First-principles data

Crystal	Symmetry	Case	Method	Work function [eV]
(101)-oriented Ti₃P surface	Pnma	-	PBEsol	3.7
(001)-oriented ScRh₄Si₂ surface	Pnma	-	r2SCAN	4.6
(110)-oriented Zr₃P surface	Pnma	-	PBEsol	3.8
(110)-oriented Zr₃NbO surface	Pm3̄m	-	r2SCAN	3.1
(112)-oriented Ti₈Ga₄N surface	P4/mmm	-	r2SCAN	3.8
T2-Ta5SiB2	I4/mcm	(310) surface	r2SCAN	4.4
HfNi4Be2Si2	P4/mmm	(103) surface, no spin	r2SCAN	4.6
(101̄2)-oriented MAX-phase Ti₂GaN surface	-	-	r2SCAN	3.6
(101̄0)-oriented NbW₉ surface	R3̄m	-	r2SCAN	4.2
(131)-oriented V₅B₆ surface	Cmmm	-	r2SCAN	4.7
(011)-oriented Hf₃P surface	Cmcm	-	r2SCAN	4.1
(111)-oriented CoNi surface	Pmma	-	PBEsol	5.0
(210)-oriented ErIr₂Pt surface	P4/mmm	-	PBEsol	4.2
(202̄1)-oriented Ta₂CoB₃ surface	P6/mmm	ISPIN = 1	r2SCAN	4.6
(103)-oriented Ti₅Ga₂N surface	I4/mmm	-	r2SCAN	3.5
(221)-oriented ErTaIr₆ surface	P4/mmm	-	r2SCAN	4.4